Compound	Symmetry	System	Functional	Calculated Eg [eV]
CoBr3	C2/m	on the lattice of IrBr3	HSE06 hybrid DFT	2.42
BaSeI	Immm	-	PBE0	3.78
Zn2Al3	R-3m, No. 166	-	HSE06 hybrid DFT	0.00
NaSiH	P21/m, No. 11	-	OFR2	0.50